First-principles data

formula; symmetry; theory; remark; E_f [eV/atom]
trigonal CdZnSSe; #156; PBE; -; -0.65
rhombohedral ordered PbS0.5Se0.5; #166; PBE; -; -0.56
orthorhombic Ag12Sn3Sb; #25; PET-OMat-S (machine-learned potential); -; -0.01
hexagonal MgAg6P4; #187; revPBE; doubtful: it includes the strain energy of another functional's geometry; 0.18